Sc2AgGa (P4/mmm) by rev-vdW-DF2 -> volume 19 Å³ per atom